Simulation summary

| formula | symmetry | method | formation energy per atom [eV/atom] |
|---|---|---|---|
| Nb₃Pt₂ | I4/mmm, no. 139 | r2SCAN+SOC | -0.47 |